Computed values

compound & symmetry & system & functional & remark & result \\
\hline
gas-phase electron-impact dissociative ionization e + MgH(OH) → MgH⁺ + OH + 2e & - & - & r2SCAN-D4//ωB97X-D3(BJ) & not checked against measurements & thermochemical threshold energy at 0 K 11.64 eV \\
substitutional defect Cl_S in an unsupported 2H-MoS2 sheet one monolayer thick & - & - & r2SCAN+rVV10 & not checked against measurements & formation energy when neutral (from Cl2 gas and α-S) 1.00 eV \\
cubic ordered In0.75Al0.25As & No. 215 & Sb-for-In substitution, alloy with an ordered atomic arrangement & HSE06 & spin-orbit coupling matters here, and is left out & transition level above valence band (+2/+1) 0.73 eV; transition level below conduction band (+2/+1) 0.31 eV \\
COOH* on Mo(111) & - & - & optB88-vdW//rev-vdW-DF2 & the same calculation in rev-vdW-DF2 missed its lab check & formation energy (against H2O(g), CH4(g) and H2(g)) 0.39 eV \\
an antiparallel bilayer of SnS2 on HfS2 sliding from AbC AcB to AbC BaC stacking & - & sites lettered from the bottom, anions in capitals, strained to a common lattice & LDA & not checked against measurements; the LDA lacks long-range dispersion & interlayer binding energy (in AbC AcB stacking) 11.31 meV/Å² \\
one Re atom on free-standing nanoporous graphene with a F-terminated one-ring pore (6 C atoms removed, 6 rim atoms each bonded to one F) & - & - & RPBE on r2SCAN+rVV10 geometries & the same calculation in r2SCAN+rVV10 missed its lab check & energy relative to an adatom on the pristine sheet (at the transition state for passing through) 0.53 eV \\
water-solvated [Sr(SO4)(H2O)7] complex & - & dodecahedral, singlet, ligand bound by 1 sulfuryl O; ligand, in any protonation state: sulfate & ωB97M-V/SMD//B3LYP-D4 with no outer waters & - & intrinsic atomic orbital charge on Sr 1.78 e; intrinsic atomic orbital charge on the SO4 ligand -1.74 e; mean intrinsic atomic orbital charge per water ligand -0.01 e; intrinsic atomic orbital charge on the most positive H 0.425 e \\
amorphous phase of In-Ga-Zn-O with 1:3:6 cation stoichiometry & - & O atom (bonded to 1 In and 2 Zn at 1.87 to 2.11 Å), pristine, quenched model 2 & HSE06 on r2SCAN geometries & such values missed their lab check; a learned potential made the glass & quadrupole coupling C_Q of ¹⁷O 4.01 MHz \\
antipolar orthorhombic (Pbca) HfO2 with Si on 3.12% of the cation sites and uncompensated vacancies on 3.12% of the O sites & - & stress-free, one quasi-random Hf31SiO62 cell & LDA & not checked against measurements & energy relative to the polar Pca21 phase -24.0 meV per formula unit \\
fcc Ca & - & - & RPBE + Boltzmann transport with electron-phonon scattering & the same calculation in r2SCAN missed its lab check on Hall coefficients for a constant mean free path & ordinary weak-field Hall coefficient at 295 K (negative if electron-like) -3.05 ×10⁻¹⁰ m³/C; phonon-limited Hall mobility at 295 K 46 cm²/(V s) \\
Si-Sn bond breaking by H2O in the water-solvated SiF3-SnH3 cluster model of SiGeSn & - & microsolvated by 3 additional waters, in pure water, associative channel & ωB97M-V/C-PCM//B3LYP-D4 & this method missed its lab check & Gibbs energy barrier at 25 °C (largest rise from the reactants or any minimum reached first) 66.6 kJ/mol; log10 of the Eyring rate per bond in s⁻¹ (25 °C, in pure water) 1.1 \\
amorphous phase of In-Ga-Zn-O with 1:4:1 cation stoichiometry & - & Ga atom (bonded to 4 O; 2.43 Å from the defect) at interstitial H (charge -1; as a hydroxyl; nearest metals Ga at 2.4 Å, Zn at 2.6 Å, In at 2.8 Å, In at 2.9 Å and Ga at 3.2 Å) & r2SCAN & such values missed their lab check; a learned potential made the glass; metals trap two of the electrons, and in HSE06 such forms are almost never as stable as charge +1 & quadrupole coupling C_Q of ⁷¹Ga 11.1 MHz; field-gradient asymmetry η 0.84 \\
reaction Re(OH)3(g) + e⁻ → Re(OH)2(g) + OH⁺(g) + 2e⁻ & - & - & ωB97M-V//ωB97X-D3(BJ) & not checked against measurements; includes a large, rough spin-orbit shift; a ground state's spin is unsure & thermochemical threshold energy at 0 K 16.95 eV \\
β-Si3N4(0001) covered with NH2 (6.0 nm⁻²) and NH (6.0 nm⁻²) & - & band of the antisymmetric N-H stretch of weakly hydrogen-bonded NH2 bonded to Si (2 modes per cell) at the reacting site before the step N-H* + SiMe2(NMe2)2 → N-SiMe(NMe2)2* + CH4, in-plane cell area of 1.5 nm² & rev-vdW-DF2 & such values missed their lab check in r2SCAN+rVV10 & harmonic wavenumber (intensity-weighted mean) 3491 cm-1 \\
polar orthorhombic HfO2 (space group 29) with a cation-site Si fraction of 6.25% & - & (111) layer strained biaxially by 0%, random alloy modelled by a single Hf30Si2O64 SQS, no domain walls, long axis as 1 and polarization direction as 3, fluorite taken as the nonpolar reference & PBEsol & not checked against measurements & piezoelectric constant d33,f of a clamped film (along its normal) -1.77 pm/V \\
alpha-Al2O3 & No. 167 & F-F pair (F_O–F_O), most stable geometry for each charge state & HSE06 & not checked against measurements & change in formation energy at a hydrostatic volume change of -1.5% (charge -2, Fermi level at the valence band top) 348 meV; change in formation energy at a hydrostatic volume change of +1.5% (charge -2, Fermi level at the valence band top) -357 meV; change in formation energy at -2% biaxial strain in the (001) plane (charge -2, Fermi level at the valence band top) 605 meV; change in formation energy at -1% strain under uniaxial stress along [100] in the most favourable orientation (charge -2, Fermi level at the valence band top) 27 meV; change in formation energy at +1% strain under uniaxial stress along [100] in the most favourable orientation (charge -2, Fermi level at the valence band top) -321 meV \\
α-quartz SiO2 & P3221 & Mg on Si's site next to S on O's site, charge +2, atom: S with 2 O at 1.60 to 1.61 Å and 1 Si at 2.45 Å, part of the defect & HSE06 ΔSCF on r2SCAN geometries & such values missed their lab check, which had only other elements & core-level S 2p binding-energy shift (relative to S on O's site at charge 0) 6.60 eV \\
cubic GaAs & - & As-on-Ga antisite defect, spin magnetic moments of 0 and 1 μB in charge states +2 and +1, respectively & HSE06 & such values missed their lab check & emission width at 0 K (electron capture at charge +2) 0.14 eV; emission width at 0 K (hole capture at charge +1) 0.13 eV \\
Pt(MeCp)Me3 adsorbed on Ru(0001), with a full layer of H in fcc hollows & - & undissociated, 0.99 molecules/nm² & rev-vdW-DF2 & not checked against measurements & adsorption energy (negative if bound) -0.60 eV \\
Ag impurity at the coincidence interface of (111)-oriented Cu and (0001)-oriented Ti & - & 0.66 nm² of interface per solute atom, supercell with 4:3 surface cells, rotation angle 30°, in-plane strains in Ti of -0.6% and -0.6% & RPBE & the same calculation in r2SCAN missed its lab check; an idealized interface, with no sites tried inside the Ti; the conductor would break within itself first & Rice-Wang change in the work of separation per solute atom (negative if embrittling) (solute on the Cu fracture surface) -0.40 eV \\
step Ir(CH2CHCH2)(CO)3* + H* → Ir(CO)3* + CH3CHCH2* on Ir(211) with a preadsorbed H coverage of 5.5 nm⁻² & - & in-plane cell area 1.82 nm² & RPBE//rev-vdW-DF2 & only an estimate, as no saddle converged; the clean surface's value is doubtful & energy of the transition state less that on the clean surface, both relative to the gas 1.30 eV \\
polar orthorhombic HfO2 doped with 25% Zr (cation-site basis), dopant-ordered by filling adjacent cation planes perpendicular to the Pca2_1 c axis in turn & - & zero external stress, Hf24Zr8O64 periodic cell, one domain, index 1 for the long axis and 3 for the polar axis, pointing along P relative to fluorite & LDA & not checked against measurements & piezoelectric constant d33 -2.7 pm/V; piezoelectric constant d31 -1.2 pm/V; piezoelectric constant d32 -2.0 pm/V; piezoelectric constant d15 -1.7 pm/V; piezoelectric constant d24 7.8 pm/V; piezoelectric constant d33,f of a clamped film (along c) -3.87 pm/V \\
C in place of one Al atom 4.0 Å below the Al-terminated Al3Ti(110) surface & - & C relaxes off the site & rev-vdW-DF2 & this method missed its lab check on pure metals & substitution energy (C taken from gaseous CH4 minus 2 H2, Al returned to solid Al) 3.13 eV \\
the rock-salt ZrN(001) / fcc Rh(111) junction & - & listed from the bottom up, matched at 3:5 surface cells, strained by up to 1.2%, each crystal's close-packed rows turned from the last one's by 14° & RPBE & the same calculation in r2SCAN missed its lab check; an idealized interface & work of adhesion (between the lower ZrN and the upper Rh) 2.04 J/m² \\
a shorted capacitor of tetragonal (P4mm) PbTiO3 (001) between SrO-ended SrRuO3(001) electrodes & - & 17 cation planes thick, ending in TiO2, cubic perovskite SrRuO3 strained to fit the film, abrupt single-domain model, with Sn in place of all the outermost cations at its top interface, polarized toward the top interface, planes counted from the interface that the polarization points away from & r2SCAN+rVV10 & not checked against measurements & mean cation Bader charge in cation plane 13 2.32 e; mean cation Bader charge in cation plane 14 1.44 e; mean cation Bader charge in cation plane 15 2.32 e; mean cation Bader charge in cation plane 16 1.43 e; mean cation Bader charge in cation plane 17 2.62 e \\
OH-terminated 4H-SiC(0001) (one OH per surface Si atom) & - & Hf atom (in Cl3Hf; bonded to 3 Cl, and to 3 O of the surface) of the adsorbed product of the step O-H* + HfCl4 → O-HfCl3* + HCl, adsorbed at a surface density of 1.02 × 10¹⁴ per cm² & PBEsol ΔSCF on r2SCAN+rVV10 geometries & its lab check passed, but had no case like this; an idealized termination; its calibration, in a metal, may not carry over; the product may have lower forms; less sure for a transition metal in a compound & core-level Hf 4f7/2 binding energy (from the vacuum level of the adsorbate-free surface, calibrated to one measured line) 21.35 eV \\
gas-phase reaction Mo(CO)5(PH3) → Mo(CO)5 + PH3 & - & - & ωB97M(2)//PBE0-D3(BJ) & this method missed its lab check & bond dissociation enthalpy at 298 K 149.1 kJ/mol \\
the gas-phase reaction SnH3(NHtBu) → SnH3 + NHtBu & - & - & a collision-limit estimate on PBE0-D3(BJ) & not checked against measurements & log10 of an upper bound on the high-pressure rate constant in s⁻¹ (200 °C) -11.1; log10 of an upper bound on the high-pressure rate constant in s⁻¹ (300 °C) -5.9; log10 of an upper bound on the high-pressure rate constant in s⁻¹ (400 °C) -2.3 \\
Ru5Si3 & Pbam & r2SCAN structure, axes c < a < b & r2SCAN + Boltzmann transport with a constant mean free path & not checked against measurements & transverse orbital magnetoresistance Δρ/ρ (averaged over three axes, with field times mean free path at 100 T nm) 2.2 %; transverse orbital magnetoresistance Δρ/ρ (averaged over three axes, with field times mean free path at 1000 T nm) 43 %; longitudinal orbital magnetoresistance Δρ/ρ (averaged over three axes, with field times mean free path at 100 T nm) 0.92 %; longitudinal orbital magnetoresistance Δρ/ρ (averaged over three axes, with field times mean free path at 1000 T nm) 17 % \\
P2* -> 2 P* on Al-terminated Al3Ta(110) & - & - & rev-vdW-DF2 & this method missed its lab check; the barrier may be too low, as DFT didn't follow the whole path & activation barrier from the adsorbed reactant 1.12 eV \\
W at the Ru(0001)/Ta-terminated WC-type TaN(0001) coincidence interface & - & 1.01 nm² of interface per solute atom, surface cell ratio 16:13, relative rotation 13.9°, residual TaN strain 2.2% / 2.2% & PBEsol & not checked against measurements; an idealized interface, with no sites tried inside the TaN & segregation energy from a substitutional site in bulk Ru (negative if bound) (most stable site) -0.13 eV \\
the gas-phase ion-pair formation e⁻ + SiMe2(OEt) → SiMe2⁻ + OEt⁺ (rearranged) + e⁻ & - & - & CCSD(T)//ωB97X-D3(BJ) & not checked against measurements & thermochemical threshold energy at 0 K 9.64 eV \\